First-principles data

monoclinic Se1 Te1 W1 (space group C2/m), freestanding sheet, 1 layer by vdW-DF -> DOS within ~0.2 eV of EF 0.266 states/eV per atom
monoclinic Hf5TaC6 (hafnium tantalum carbide) (space group C2/m) by PET-OMAD-S (machine-learned potential) -> volume 12.0 A^3/atom